Task: estimate the r²SCAN result for the (010) surface plane of Rh16TaW7O48 (Fmmm).
Answer: specific surface energy 1.3 J/m2

Task: estimate the r²SCANh result for Ga31SbO48 (P1).
Answer: volume 9 Å³/atom